When tetragonal Mg3BeTe4 [I-42m] is calculated with DFT-r2SCAN, the volume is 31 A^3/atom.
When tetragonal Pd2TiHf3 [P4mm] is calculated with DFT-r2SCAN, the volume is 18 A^3/atom.